Simulation summary

Within HSE, CaCdSe2 [R-3m, No. 166] (constrained to the CaMgSe2 lattice) is found to have a calculated smallest direct gap of 3.067 eV.

AlBN2 [Pc, No. 7] was studied in TASK, where its calculated smallest direct gap equals 4.509 eV.